r2SCAN on HSE06 geometries gives Y on Zr's site next to interstitial H in HfZrO4 in Pc (polar orthorhombic phase, Hf and Zr in alternate (001) planes, charge +1, spin 1/2, about C1 symmetry, nucleus: Zr with 7 O at 2.07 to 2.20 Å and 1 H at 2.43 Å, 3.2 Å from the atom with the most spin) (remark: a lower, rearranged state exists; the isotropic part lacks core polarization; in a test radical the isotropic part was over 25% off the all-electron value) an axial hyperfine parameter b of ⁹¹Zr (defined by A∥ = a + 2b) of -0.23 MHz.
DD-PBE0 on HSE06 geometries predicts that Nb on Zr's site next to interstitial H in monoclinic ZrO2 in P21/c (charge +1, spin 1/2, about C1 symmetry, nucleus: Zr with 7 O at 2.05 to 2.26 Å, 3.54 Å from the atom with the most spin) (remark: hardly checked against measurements for such a metal; the isotropic part lacks core polarization) has an axial hyperfine parameter b of ⁹¹Zr (defined by A∥ = a + 2b) of -0.49 MHz.